Simulation summary

ZnCdC2O6 (R-3), neutral Zn-on-Cd antisite defect (Zn_Cd), 40-atom supercell; DFT-LDA; calculated maximum bandgap in the neighbourhood of the Fermi energy 3.527 eV; calculated ε(lowest unoccupied) − ε(highest occupied) 3.527 eV
ordered WS1.5Se0.5 (P3m1); DFT-LDA; calculated maximum bandgap in the neighbourhood of the Fermi energy 0.762 eV; calculated ε(lowest unoccupied) − ε(highest occupied) 0.762 eV
Ga4SeS3 (P3m1), I substituting for Se, 1 in 4; PBE+D4 (remark: doubtful: the moment doesn't fit the electron count, so bands are partly filled on this k-mesh); calculated maximum bandgap in the neighbourhood of the Fermi energy 0.875 eV; calculated ε(lowest unoccupied) − ε(highest occupied) 0.000 eV
Li2AgAl3O6 (C2/m), neutral Li-on-Al antisite defect (Li_Al) (site 1 of 2), 36-atom supercell; DFT (PBE) (remark: doubtful); calculated maximum bandgap in the neighbourhood of the Fermi energy 2.615 eV
MgCd2Zn3O6 (C222), neutral Mg-on-Zn antisite defect (Mg_Zn) (site 2 of 2), 24-atom supercell; HSEsol; calculated maximum bandgap in the neighbourhood of the Fermi energy 2.052 eV; calculated ε(lowest unoccupied) − ε(highest occupied) 2.052 eV
InGaPAs (R3m), neutral Ga-on-In antisite, 28-atom cell; PBE0@PBE; calculated maximum bandgap in the neighbourhood of the Fermi energy 1.366 eV; calculated ε(lowest unoccupied) − ε(highest occupied) 1.366 eV
YSc2InN4 (R3m), biaxially strained by -2.4% in the (0001) plane; DFT (PBE); calculated maximum bandgap in the neighbourhood of the Fermi energy 0.545 eV; calculated ε(lowest unoccupied) − ε(highest occupied) 0.545 eV
ordered In0.5Al0.5N (I-42d); r2SCAN+rVV10; calculated maximum bandgap in the neighbourhood of the Fermi energy 1.777 eV; calculated ε(lowest unoccupied) − ε(highest occupied) 1.777 eV [measured: In0.5Al0.5N (alloy, wurtzite, P63mc): optical gap 2.56 eV (film, sputtered on sapphire, degenerate n-type 10^20-10^21 cm-3, Burstein-Moss shifted)]
chalcopyrite Ga0.5Al0.5N, Zn on the Al site (Zn_Al), 1 out of 8; DFT (PBE); calculated maximum bandgap in the neighbourhood of the Fermi energy 2.297 eV; calculated ε(lowest unoccupied) − ε(highest occupied) 0.000 eV
BaZrO3 (BZO) (P6_3/mmc), N on the O site (N_O) (6-fold site), 1 out of 18; PBE0+D3(BJ) (remark: doubtful); calculated maximum bandgap in the neighbourhood of the Fermi energy 1.984 eV [measured: undoped BaZrO3 (cubic perovskite, Pm-3m): band gap 5.3 eV]
GaAl5P6 (Cm), neutral vacancy on the Al sublattice (V_Al) (site 1 of 5), 36-atom supercell; SCAN (remark: doubtful: the moment doesn't fit the electron count, so bands are partly filled on this k-mesh); calculated maximum bandgap in the neighbourhood of the Fermi energy 1.585 eV; calculated ε(lowest unoccupied) − ε(highest occupied) 0.000 eV
InGaSSe (P-6m2), neutral vacancy on the S sublattice (V_S), 32-atom supercell; rVV10; calculated maximum bandgap in the neighbourhood of the Fermi energy 0.266 eV; calculated ε(lowest unoccupied) − ε(highest occupied) 0.266 eV
Sn2S3Se (P3m1), neutral Se vacancy, 24-atom cell; HSE06@PBE; calculated maximum bandgap in the neighbourhood of the Fermi energy 0.707 eV; calculated ε(lowest unoccupied) − ε(highest occupied) 0.707 eV
ordered Ga0.25Al0.75As (Amm2), Si on the Ga site (Si_Ga), 1 out of 8; DFT (PBEsol); calculated maximum bandgap in the neighbourhood of the Fermi energy 0.942 eV; calculated ε(lowest unoccupied) − ε(highest occupied) 0.000 eV [measured: undoped Ga0.25Al0.75As (alloy, F-43m): band gap 2.0 eV (300 K, indirect, Schottky barrier photoresponse)]
4H-silicon carbide (P6_3mc), N on the C site (N_C) (site 1 of 2), 1 out of 16; DFT (PBE); calculated maximum bandgap in the neighbourhood of the Fermi energy 1.732 eV; calculated ε(lowest unoccupied) − ε(highest occupied) 0.000 eV [measured: undoped SiC (4H, P63mc): band gap 3.3 eV]
Zn2Sn2P3As (C2), S on the P site (S_P) (site 2 of 2), -1% equibiaxial strain parallel to (010), a {100} plane of the underlying tetragonal lattice, S doping level 16.7%; DFT (PBEsol); calculated maximum bandgap in the neighbourhood of the Fermi energy 0.209 eV; calculated ε(lowest unoccupied) − ε(highest occupied) 0.000 eV
ordered Sn0.25Si0.25Ge0.5 (P1), neutral Si-on-Ge antisite defect (Si_Ge) (site 4 of 4), 32-atom supercell; r2SCANh (remark: doubtful: the step to a band edge, which was taken from another method's bands, may not hold here); calculated maximum bandgap in the neighbourhood of the Fermi energy 0.597 eV; calculated ε(lowest unoccupied) − ε(highest occupied) 0.597 eV
TlBiS2 (thallium bismuth sulfide) (R-3m), P on the S site (P_S), 12.5% P doping, +1.5% biaxial strain in the (0001) plane; HSE06 hybrid DFT; calculated maximum bandgap in the neighbourhood of the Fermi energy 0.372 eV; calculated ε(lowest unoccupied) − ε(highest occupied) 0.000 eV [measured: undoped TlBiS2 (R-3m): band gap 0.4 eV]
Mg3Zn3Se5O (R3), neutral vacancy on the Zn sublattice (V_Zn) (site 2 of 3), 24-atom supercell; RPBE (remark: doubtful: the moment doesn't fit the electron count, so bands are partly filled on this k-mesh); calculated maximum bandgap in the neighbourhood of the Fermi energy 1.820 eV; calculated ε(lowest unoccupied) − ε(highest occupied) 0.000 eV
ordered Hf0.75Zr0.25O2 (Pmm2), neutral vacancy on the O sublattice (V_O) (site 1 of 6), 24-atom supercell; DFT (PBEsol); calculated maximum bandgap in the neighbourhood of the Fermi energy 2.518 eV; calculated ε(lowest unoccupied) − ε(highest occupied) 1.070 eV
orthorhombic calcium chloride (Pnnm); HSE06@PBE; calculated maximum bandgap in the neighbourhood of the Fermi energy 7.116 eV; calculated ε(lowest unoccupied) − ε(highest occupied) 7.116 eV [measured: band gap 10.5 eV (single crystal, XPS and quantum yield)]
L-SbOF (Pnma), neutral H interstitial, 24-atom cell; PBE+D3(BJ); calculated maximum bandgap in the neighbourhood of the Fermi energy 1.990 eV; calculated ε(lowest unoccupied) − ε(highest occupied) 0.000 eV
TiSnS2Se2 (P3m1), neutral Se vacancy (next to 3 Ti), 24-atom cell; HSE06 hybrid DFT (remark: doubtful); calculated maximum bandgap in the neighbourhood of the Fermi energy 0.210 eV; total magnetization of the cell 2 μ_B; largest on-site spin moment 0.628 μ_B
BaTiO3 (Cmm2), neutral Ba vacancy, under +2.4% of biaxial strain in the (110) plane, 30-atom cell; DFT (PBE) (remark: doubtful: the moment doesn't fit the electron count, so bands are partly filled on this k-mesh); calculated maximum bandgap in the neighbourhood of the Fermi energy 2.030 eV; calculated ε(lowest unoccupied) − ε(highest occupied) 0.000 eV [measured: undoped BaTiO3 (P4mm): band gap 3.25 eV]